Calculated properties

ZrSc₂SrS₆ (P3̄1m, #162) by hybrid DFT (HSE06) => calculated energy gap 2.2 eV